Simulation summary

1. TaWC2 (P-6m2), neutral Ta-on-W antisite, 32-atom cell: PBEsol (remark: doubtful) average DOS within approximately ±0.4 eV of the Fermi level 0.399 states/eV per atom
2. Hf3W3C5 (Cm), Ta substituting for Hf (site 1 of 2), 16.7% Ta: PBEsol+SOC average DOS within approximately ±0.4 eV of the Fermi level 0.362 states/eV per atom
3. NbMo3Se8 (Imm2), W substituting for Mo (site 2 of 2), 1 in 6: GFN1-xTB (tight binding) (remark: doubtful: the average over energy may be far from the value at the Fermi level itself, and can even change the other way) average DOS within approximately ±0.4 eV of the Fermi level 0.301 states/eV per atom
4. gray antimony (Sb), neutral C interstitial, 32-atom cell: PBEsol average DOS within approximately ±0.4 eV of the Fermi level 0.316 states/eV per atom